compound & space group & method & result \\
\hline
Ba$_5$Mg$_4$In$_4$ & I4/m & r2SCAN & states at the Fermi level per eV per atom of its element (Ba 5d) 0.80; states at the Fermi level per eV per atom of its element (In 5s) 0.020; states at the Fermi level per eV per atom of its element (In 5p) 1.16 \\
Nd2Rh3Ge5 & Ibam & r2SCAN & states at the Fermi level per eV per atom of its element (Nd 5d) 0.51; states at the Fermi level per eV per atom of its element (Rh 4d) 0.49; states at the Fermi level per eV per atom of its element (Ge 4s) 0.035; states at the Fermi level per eV per atom of its element (Ge 4p) 0.27 \\
CrMnCoGe & F-43m & r2SCAN & states at the Fermi level per eV per atom of its element (Cr 3d) 0.49; states at the Fermi level per eV per atom of its element (Mn 3d) 0.63; states at the Fermi level per eV per atom of its element (Co 3d) 0.14; states at the Fermi level per eV per atom of its element (Ge 4s) 0.038; states at the Fermi level per eV per atom of its element (Ge 4p) 0.084 \\
SrCuBiSb & P4/nmm & r2SCAN+rVV10 & states at the Fermi level per eV per atom of its element (Sr 4d) 0.34; states at the Fermi level per eV per atom of its element (Cu 3d) 0.18; states at the Fermi level per eV per atom of its element (Bi 6s) 0.030; states at the Fermi level per eV per atom of its element (Bi 6p) 0.51; states at the Fermi level per eV per atom of its element (Sb 5s) 0.012; states at the Fermi level per eV per atom of its element (Sb 5p) 0.62 \\